Within r2SCAN, rhombohedral Ba2 P1 Pd6 Sn1 (space group R-3m) is found to have an energy of formation of -0.74 eV per atom. monoclinic Cu2 Ga1 S1 Se2 (space group Cc) was studied in r2SCAN, where its energy of formation equals -0.50 eV per atom. trigonal Ba4 O9 Ta2 (space group P-3c1) was studied in r2SCAN, where its energy of formation equals -3.15 eV per atom. hexagonal Rh1 Sm1 Sn1 (space group P-62m) was studied in r2SCAN, where its energy of formation equals -0.94 eV per atom.